ZrMoN2 (Pnma), O substituting for N (next to 3 Mo and 3 Zr), 1 in 16 / TM / density of states within about 0.4 eV of the Fermi level 0.304 states/eV per atom
ordered AlP0.625As0.375 (#8), substitutional Si impurity at the P site (site 3 of 4), 1/10 substitution / r²SCAN+D3(BJ)-ATM / calculated widest gap near the Fermi level 1.807 eV / calculated gap between filled and empty levels 0.000 eV
scheelite LuPO4, (001) facet, 11.0 Å thick layer / HISS / ionization energy 9.20 eV
Ni2Cu13 intermetallic (#2), neutral Cu-on-Ni antisite defect, calculated in a cell of 30 atoms / DFT-r2SCAN / mean outward shift of the defect site's first shell of neighbours 0.011 Å / largest shift of a host atom 0.017 Å
Al4P2AsSb (#156), (11-20) facet, 10.0 Å thick layer / DFT-HSE06 / electron affinity 3.71 eV
PtGeS (#29), (100) facet, 11.7 Å thick layer / MVS / calculated smallest direct gap 0.417 eV
Sc2Co2Zn intermetallic, (100) slab, ca. 10 Å thick, in the ordered crystal's own setting, outermost Co sites occupied by Mn / DFT-PBEsol / net moment 0.41 μB/atom
Sn7GeS2Se4Te2 (#107) / PET-OMat-S (machine-learned potential) / energy of formation -0.34 eV/atom
ordered PtGe0.5Si0.5 (#26) / optPBE-vdW / density of states within about 0.4 eV of the Fermi level 0.267 states/eV per atom
Li2Ta3N5 (C2/m), Nb substituting for Ta (site 2 of 3), 16.7% Nb / DFT-r2SCAN / lattice constant a 9.827 Å / lattice constant b 4.198 Å / lattice constant c 9.645 Å / mean distance from the doped site to its 6 nearest neighbours 2.175 Å / change in volume per atom 0.290 %
NiV2Se4, (010) film, about 8 Å thick, with Te for the outermost Se / optPBE-vdW / calculated band gap 0.00 eV
PdGeSe4 (#10), ultrathin sheet, 2L / HSE06+D3(BJ) / ionization energy 6.09 eV
Ga9Al16Pb2P18As9 (Imm2), middle pair / PET-OMat-S (machine-learned potential) (remark: doubtful: the cell, or its vacuum, may be too small for this result) / interaction energy of the pair (negative for attraction) 0.141 eV
MnRh2Ga intermetallic (#225) / DFT (LDA) / density of states within about 0.4 eV of the Fermi level 0.622 states/eV per atom / spin polarisation near the Fermi level 76.76 % / largest spin moment on one atom 3.253 μB
SrLaAgIn (F-43m), (110) surface, 8.2 Å film / r²SCAN+SOC / work function 3.13 eV
titanium tantalum zinc carbide TiTaZnC, (11-20) slab, ca. 9 Å thick, in the ordered crystal's own setting, outermost Ti sites occupied by Zr / DFT-HSE06 / calculated band gap 0.00 eV
lithium calcium arsenide LiCaAs (#129), (001) facet, 13.7 Å thick layer / DFT-r2SCAN / ionization energy 2.68 eV
Mg5Y intermetallic (#123) / TM (remark: doubtful: it includes the strain energy of another functional's geometry) / energy of formation -0.04 eV/atom
tolbachite (CuCl2), ultrathin sheet, 1-layer / DFT (LDA) / density of states within about 0.2 eV of the Fermi level 1.054 states/eV per atom / largest spin moment on one atom 0.000 μB
CaYPt4In2 intermetallic (#187), (11-20) facet, 4.5 Å thick layer / DFT-HSE06 / density of states within about 0.2 eV of the Fermi level 0.433 states/eV per atom
CoAsO4 (#74), (110) facet, 4.0 Å thick layer / DFT-HSE06 / mean distance to the nearest neighbour 1.719 Å / distance between the film's outermost nuclei 3.805 Å / shortest distance between two atoms 1.684 Å
2H-YCuO2 (#194), substitutional Br impurity at the O site, 1/16 substitution / DFT-HSE06 / calculated widest gap near the Fermi level 1.599 eV / calculated gap between filled and empty levels 1.106 eV / net spin moment of the cell 1 μB / largest spin moment on one atom 0.190 μB; vs expt.: undoped YCuO2 (phase not stated): optical gap = 3.5 eV
Ga4SnSb2Se (#121), substitutional As impurity at the Sb site, 1/10 substitution / DFT-HSE06 / substitution energy -0.37 eV
BaPdTe, (110) film, about 11 Å thick (on the ordered crystal's own axes) / DFT-HSE06 / calculated smallest direct gap 1.113 eV
IrPd3Ge2Si2 (#6), substitutional As impurity at the Ge site (site 2 of 2), x_As = 12.5% / DFT-r2SCAN / density of states within about 0.4 eV of the Fermi level 0.253 states/eV per atom
FrNa2Bi (Pmmn) / MS-B86bl (remark: doubtful: it includes the strain energy of another functional's geometry) / energy of formation -0.34 eV/atom
K2CdSbH (#11), (010) facet, 9.6 Å thick layer / DFT-HSE06 / electron affinity 1.76 eV
alpha-MoB2 / DFT-r2SCAN / lattice constant a 3.016 Å / lattice constant c 3.327 Å; vs expt.: a = 3.05, c = 3.113 Å (AlB2 type, high-temperature form)
MgGa2 intermetallic (#139), (110) facet, 10.7 Å thick layer / DFT-r2SCAN / density of states within about 0.2 eV of the Fermi level 0.393 states/eV per atom
NiYb intermetallic (#62), (010) facet, 5.8 Å thick layer / HISS+SOC / electron affinity 3.09 eV
LaRhIn (P31m), neutral Rh-on-In antisite, 27-atom cell, from the pure elements / r²SCAN+SOC / defect formation energy 1.03 eV
PdNi5 intermetallic (#164), (10-10) facet, 4.4 Å thick layer / MEAM (force field) / surface energy 1.82 J/m2